{"compound": "WTiO4 (100) surface", "space_group": "#119", "system": "thickness t = 7.8 Å", "method": "DFT (r2SCAN)", "work function [eV]": 3.81}
{"compound": "Fe3CoNi2 (010) surface", "space_group": "#12", "system": "thickness t = 7.2 Å", "method": "DFT (r2SCAN)", "work function [eV]": 4.64}
{"compound": "ordered CoGe0.5Si0.5 (100) surface", "space_group": "#4", "system": "thickness t = 8.9 Å", "method": "DFT (PBEsol)", "work function [eV]": 4.59}
{"compound": "MoSi2-type Au2Al (001) surface", "system": "thickness t = 13.1 Å", "method": "DFT (PBE)", "work function [eV]": 4.78}
{"compound": "B20 CoGe", "space_group": "P213", "system": "(001) surface, 9.3 Å film", "method": "DFT (LDA)", "work function [eV]": 4.52}
{"compound": "alpha-LiBi (110) surface", "system": "thickness t = 18.8 Å", "method": "DFT (PBEsol)", "remark": "doubtful: the k-mesh, or the interpolation on it, may be too coarse", "work function [eV]": 3.89}
{"compound": "Mo (001) surface", "space_group": "#229", "system": "thickness t = 9.4 Å", "method": "DFT (PBE)", "work function [eV]": 3.90, "measured": "work function 4.5 eV (single crystal, (001) face, thermionic emission)"}
{"compound": "InScTe3", "space_group": "Cm", "system": "sheet, 3 layers", "method": "PBE+D3(BJ)", "remark": "doubtful", "work function [eV]": 4.70}
{"compound": "PdAl2", "space_group": "Fm-3m", "system": "(311) surface, 7.1 Å film", "method": "DFT (r2SCAN)", "work function [eV]": 4.50}
{"compound": "Ru2GaP (100) surface", "space_group": "#4", "system": "thickness t = 14.1 Å", "method": "DFT (PBEsol)", "work function [eV]": 4.68}
{"compound": "MoPBr", "space_group": "P63mc", "system": "sheet, 3 layers", "method": "PBE+D3(BJ)", "remark": "doubtful", "work function [eV]": 3.41}
{"compound": "TiAu2 (001) surface", "space_group": "#139", "system": "thickness t = 8.5 Å", "method": "DFT (r2SCAN)", "remark": "doubtful", "work function [eV]": 5.12}